HSE06 gives GaAlNSb [Cc, monoclinic] an electron effective mass m* of 0.12 mₑ. HSE06 predicts that BaCaSi4 [P-3m1] (remark: doubtful: it includes the strain energy of another functional's geometry) has a formation enthalpy of -0.36 eV atom⁻¹. PBEsol predicts that Ti₂Pt₃ [C2/m, monoclinic] has a bulk modulus B0 of 225 GPa. PET-OMat-S (machine-learned potential) gives LaY3Sb2Se2 [Pm] a formation enthalpy of -1.51 eV atom⁻¹. PBEsol gives BaAu₂Sn₂ [I4/mmm, tetragonal] (+4.5% shear strain between [110] and [001]) a D(E) averaged from about 0.2 eV below to about 0.2 eV above EF of 0.459 states/eV per atom, a strain energy of 4.532 meV per atom and a shearing stress of 1.315 GPa. optB88-vdW predicts that TiMo [Imma, orthorhombic] (remark: doubtful: it includes the strain energy of another functional's geometry) has a formation enthalpy of -0.14 eV atom⁻¹. rigid-ion Morse (force field) gives Ba₂ZrSnO₆ [P4/mmm, tetragonal] a Voigt–Reuss–Hill shear modulus of 99.10 GPa, a modulus of elasticity (Hill average) of 248.2 GPa, an elastic tensor component C11 of 324.9 GPa, an elastic tensor component C12 of 88.79 GPa, an elastic tensor component C13 of 90.36 GPa and an elastic tensor component C33 of 315.0 GPa. r²SCAN+D4 predicts that Zn₆S₅Te [Cm, monoclinic] (+1% uniaxial strain along [010]) has a strain energy of 0.589 meV per atom and an applied uniaxial stress (σ > 0 for tension) of 0.906 GPa. PBEsol gives RbSrIrH₆ [F-43m, cubic] an electron effective mass m* of 0.67 mₑ. HSE06 predicts that Rb₂ZnSe₂ [Ibam, orthorhombic] has a highest Γ-point phonon frequency of the simulation cell of 215.1 cm-1. r2SCAN gives Zn3Ga2Se6 [R3] (+2% uniaxial strain along [0001], other dimensions held) a mean nearest-neighbor separation of 2.417 Å, a minimum first-shell distance around Se of 2.377 Å and a distance from Se to its farthest first-shell neighbor of 2.528 Å. SevenNet-0 (machine-learned potential) gives Heusler FeCo₂Ge (+2.4% uniaxial strain along [110]) a volume of 11.8 Å³/atom. DD-r²SCANH predicts that Mg₂Cd₃S₅ [R3m, rhombohedral] has a theoretical band gap of 3.42 eV. PET-OMat-S (machine-learned potential) predicts that In₄GaAs₄Sb [R3m, rhombohedral] has a formation enthalpy of -0.19 eV atom⁻¹. HSE06+D3(BJ) gives SnPtS₂Se₂ [C2/m, monoclinic] (remark: without LO-TO splitting) a top zone-centre optical mode of 342 cm-1. PBEsol+DMFT gives RuCoPbO₆ [P312, trigonal] (at 8 GPa) a largest lasting magnetic moment of any d shell in the paramagnetic regime of 2.290 μ_B and a largest unscreened (instantaneous) d-shell local moment of 2.628 μ_B.